Calculated properties

formula & symmetry & functional & result \\
\hline
CuFeSe$_2$ & P$\bar{4}$2m, No. 111 & r²SCAN & Fe–Se nearest-neighbor distance 2.40 Å; Cu–Se nearest-neighbor distance 2.43 Å \\
Pb$_3$SnTe$_4$ & P4/mmm, No. 123 & r2SCAN+rVV10 & Sn–Te nearest-neighbor distance 3.18 Å; Pb–Te nearest-neighbor distance 3.22 Å \\
TaWS$_4$ & Pm, No. 6 & r2SCAN+rVV10 & W–S nearest-neighbor distance 2.41 Å; Ta–S nearest-neighbor distance 2.44 Å \\
Mn$_2$Br$_3$F & C2/m, No. 12 & r2SCAN+U+rVV10 & Mn–F nearest-neighbor distance 2.11 Å; Mn–Br nearest-neighbor distance 2.62 Å \\
YCrO4 & I41/a & r2SCAN+U & Cr–O nearest-neighbor distance 1.71 Å; Y–O nearest-neighbor distance 2.33 Å \\
BaMnAsF & P4/nmm, No. 129 & r²SCAN & Mn–As nearest-neighbor distance 2.58 Å; Ba–F nearest-neighbor distance 2.63 Å \\
Cu$_2$MgMn$_3$O$_8$ & P4$_3$32, No. 212 & r²SCAN & Mn–O nearest-neighbor distance 1.90 Å; Cu–O nearest-neighbor distance 1.98 Å; Mg–O nearest-neighbor distance 2.07 Å \\
Na$_2$Pd(OH)$_6$ & P$\bar{3}$, No. 147 & r2SCAN+rVV10 & O–H nearest-neighbor distance 0.98 Å; Pd–O nearest-neighbor distance 2.01 Å; Na–O nearest-neighbor distance 2.31 Å \\
TmMoO$_4$F & C2/m, No. 12 & r²SCAN & Mo–O nearest-neighbor distance 1.74 Å; Tm–F nearest-neighbor distance 2.14 Å \\
BaScP & P4/nmm, No. 129 & r2SCAN+rVV10 & Sc–P nearest-neighbor distance 2.68 Å; Ba–P nearest-neighbor distance 3.39 Å \\
LiInMo3O8 & P3m1 & r²SCAN & Li–O nearest-neighbor distance 1.81 Å; Mo–O nearest-neighbor distance 1.96 Å; In–O nearest-neighbor distance 2.15 Å \\
BaSn$_2$O$_3$ & Pca2$_1$, No. 29 & r2SCAN+rVV10 & Sn–O nearest-neighbor distance 2.06 Å; Ba–O nearest-neighbor distance 2.65 Å \\
ZnAs$_2$ & P2$_1$/c, No. 14 & r²SCAN & Zn–As nearest-neighbor distance 2.41 Å; NN As–As separation 2.42 Å \\
Ag$_2$BeSnTe$_4$ & I$\bar{4}$2m, No. 121 & r2SCAN+rVV10 & Be–Te nearest-neighbor distance 2.47 Å; Ag–Te nearest-neighbor distance 2.75 Å; Sn–Te nearest-neighbor distance 2.81 Å \\
Na$_2$TeBr$_6$ & R$\bar{3}$, No. 148 & r2SCAN+rVV10 & Te–Br nearest-neighbor distance 2.73 Å; Na–Br nearest-neighbor distance 2.93 Å \\
Pb$_2$Sb$_2$Te$_5$ & P$\bar{3}$m1, No. 164 & r2SCAN+rVV10 & Sb–Te nearest-neighbor distance 3.01 Å; Pb–Te nearest-neighbor distance 3.21 Å \\
BaMnSbF & P4/nmm, No. 129 & r2SCAN+rVV10 & Ba–F nearest-neighbor distance 2.65 Å; Mn–Sb nearest-neighbor distance 2.75 Å \\
Cd$_3$ZnTe$_4$ & I$\bar{4}$2m, No. 121 & r2SCAN+rVV10 & Zn–Te nearest-neighbor distance 2.64 Å; Cd–Te nearest-neighbor distance 2.81 Å \\
Zr$_6$C$_3$N$_2$ & C2/m, No. 12 & r²SCAN & Zr–C nearest-neighbor distance 2.22 Å; Zr–N nearest-neighbor distance 2.31 Å \\
TaVMn & Cmcm, No. 63 & r²SCAN & V–Mn nearest-neighbor distance 2.52 Å; Ta–Mn nearest-neighbor distance 2.60 Å \\
double perovskite Sr$_2$MgReO$_6$ & - & r²SCAN & Re–O nearest-neighbor distance 1.91 Å; Mg–O nearest-neighbor distance 2.04 Å; Sr–O nearest-neighbor distance 2.64 Å \\
BiScS2 & P3m1 & r2SCAN+rVV10 & Sc–S nearest-neighbor distance 2.52 Å; Bi–S nearest-neighbor distance 2.60 Å \\
SrHo2S4 & Pnma & r²SCAN & Ho–S nearest-neighbor distance 2.67 Å; Sr–S nearest-neighbor distance 3.08 Å \\
LaVOSe$_2$ & C2/m, No. 12 & r²SCAN & V–O nearest-neighbor distance 1.98 Å; La–O nearest-neighbor distance 2.41 Å; V–Se nearest-neighbor distance 2.57 Å \\